Task: estimate the PBEsol result for TaIrCo4 (F-43m) (+0.75% biaxial strain in the (001) plane).
Answer: electronic DOS in a window of about ±0.2 eV centered on the Fermi energy 1.633 states/eV per atom, spin polarisation of the electronic states near the Fermi level -58.52 %, largest atomic spin magnetic moment 1.284 μ_B, spin-orbit-induced magnetic anisotropy energy (positive for an easy axis) 0.024 meV per atom, MCA energy density (+ easy axis, − easy plane) 0.321 MJ/m³ and local orbital moment on the most magnetic species 0.054 μ_B

Q: What does r2SCAN give for VNbSi$_3$C$_5$ (P3m1, trigonal)?
A: The electronic DOS in a window of about ±0.2 eV centered on the Fermi energy is 0.325 states/eV per atom.

Task: estimate the PBEsol result for Ti2NbWC3 (Cm) (+1.2% biaxial strain in the (001) plane) (remark: doubtful: the average over energy may be far from the value at the Fermi level itself, and can even change the other way).
Answer: electronic DOS in a window of about ±0.2 eV centered on the Fermi energy 0.397 states/eV per atom

Q: What does r2SCAN give for Ru$_3$WTi$_2$Ta$_2$ (P4mm, tetragonal)?
A: The electronic DOS in a window of about ±0.2 eV centered on the Fermi energy is 0.415 states/eV per atom, the Voigt–Reuss–Hill shear modulus is 88.45 GPa, the aggregate Young's modulus Y (VRH) is 236.0 GPa, the second-order elastic constant C$_{11}$ is 386.3 GPa, the second-order elastic constant C$_{12}$ is 177.7 GPa and the second-order elastic constant C$_{13}$ is 146.1 GPa.

Task: estimate the HSE03 result for Cu$_2$Y$_2$Li (P4/mbm, tetragonal) (remark: doubtful).
Answer: electronic DOS in a window of about ±0.2 eV centered on the Fermi energy 0.778 states/eV per atom

Task: estimate the r2SCAN+rVV10 result for LaCoAs (I41md) (remark: doubtful: a missing or small moment may come from starting with too little spin, or none).
Answer: electronic DOS in a window of about ±0.2 eV centered on the Fermi energy 0.983 states/eV per atom

Q: What does LDA give for Sn$_5$Si$_4$C (Imm2, orthorhombic)?
A: The electronic DOS in a window of about ±0.2 eV centered on the Fermi energy is 0.216 states/eV per atom.

Q: What does BLYP give for Ti$_8$Ge (I4/mmm, tetragonal)?
A: The electronic DOS in a window of about ±0.2 eV centered on the Fermi energy is 1.228 states/eV per atom.

Task: estimate the HSE06 result for SrHg$_4$As$_2$ (R-3m, rhombohedral).
Answer: electronic DOS in a window of about ±0.2 eV centered on the Fermi energy 0.255 states/eV per atom

Q: What does HSE06 give for Mn$_2$Cr$_4$CAs (P-3m1, trigonal)?
A: The electronic DOS in a window of about ±0.2 eV centered on the Fermi energy is 0.499 states/eV per atom.

Task: estimate the r2SCAN result for Ni$_5$Ir (P-62m, hexagonal) (pressurized to 4 GPa).
Answer: electronic DOS in a window of about ±0.2 eV centered on the Fermi energy 1.192 states/eV per atom, spin polarisation of the electronic states near the Fermi level -72.75 % and largest atomic spin magnetic moment 0.848 μ_B

Q: What does r2SCAN give for AlIn$_3$N$_2$As$_2$ (Pmm2, orthorhombic) (fixed In$_3$AlN$_2$P$_2$ cell)?
A: The electronic DOS in a window of about ±0.2 eV centered on the Fermi energy is 0.111 states/eV per atom.